compound, space group, system, theory, remark, result, experimental value
Y3Rh2Au3, -, "slab model of the (10-10) surface, thickness ≈ 12 Å, indices referred to the ordered cell, Co substituted for the outermost Rh", HSE06, -, theoretical band gap 0.00 eV, -
Ge13C, "I-4m2, #119", -, r2SCAN+SOC, -, density of states within about 0.4 eV of the Fermi level 0.071 states/eV per atom, -
Mg3Pd4Al2, "P-3m1, #164", "neutral Mg vacancy (8-fold site), 36-atom supercell, referenced to the pure elements", r2SCAN+SOC, doubtful: it includes the strain energy of another functional's geometry, formation energy 1.99 eV, -
Rb2CuCl2Br2 (1 0 0) surface, "Cmce, #64", slab thickness = 8.1 Å, LDA+U, doubtful, net magnetic moment 0.14 μB/atom, -
Pb3SnSe3Te, "Amm2, #38", -, SOGGA11-X, -, theoretical widest gap near the Fermi level 1.497 eV; theoretical gap between filled and empty levels 1.497 eV, -
Au5Ag6Ga, C2/m, "neutral Au vacancy (next to 6 Ag and 6 Au), 36-atom cell, from the pure elements", HSE06, doubtful: it includes the strain energy of another functional's geometry, formation energy 0.86 eV, -
YRhPdZn, F-43m, "(110) surface, 9.1 Å film", PBEsol, -, surface energy 1.20 J/m2, -
wurtzite AlN, P63mc, -, HSE06, -, theoretical widest gap near the Fermi level 5.597 eV; theoretical gap between filled and empty levels 5.597 eV, band gap 6.23 eV (wurtzite)
Ba2IrPdIn4, Amm2, -, HSE06, -, density of states within about 0.2 eV of the Fermi level 0.387 states/eV per atom, -
BaCaRh6Ge4, P6/mmm, -, SCAN, doubtful, density of states within about 0.4 eV of the Fermi level 0.389 states/eV per atom, -
Mg3Ir2Ag, "P4/mmm, #123", -, PBEsol, -, volume 15.5 Å³/atom, -
InAl2Ga2P3As2, "Cm, #8", -, PBEsol, -, volume 22.2 Å³/atom, -
SrY2S3, "P-3m1, #164", -, HSE06, -, density of states within about 0.4 eV of the Fermi level 0.258 states/eV per atom, -
MgGeN2 (1 1 0) surface, "I-42d, #122", slab thickness = 10.0 Å, HSE06, -, mean distance to the nearest neighbour 1.875 Å; distance between the film's outermost nuclei 8.559 Å; shortest distance between two atoms 1.730 Å, -
Ge3PO4F3, "P1, #1", "neutral O vacancy (site 2 of 4), 33-atom supercell, referenced to the pure elements", PBEsol, -, formation energy 4.00 eV, -
Ni2AuZn, -, "(100) film, about 8 Å thick (on the ordered crystal's own axes), with Pt for the outermost Au", r2SCAN, -, spin polarisation near the Fermi level -58.21 %; largest spin moment on one atom 0.675 μB, -